Simulation summary

## SnHgS2 in P-3m1, No. 164
DFT (r2SCAN) results
formation energy from the elements: -0.35 eV/atom

## Ge7S6Se in R-3, No. 148
PET-MAD-S 1.6 (machine-learned potential) results
formation energy from the elements: -0.17 eV/atom

## Pt5Ni3 in Cmmm, No. 65, ferromagnetic order
BLYP results
remark: doubtful: it includes the strain energy of another functional's geometry
formation energy from the elements: 0.03 eV/atom

## CoPd3 in Cmmm
hybrid DFT (HSE06) results
remark: doubtful: it includes the strain energy of another functional's geometry
formation energy from the elements: -0.26 eV/atom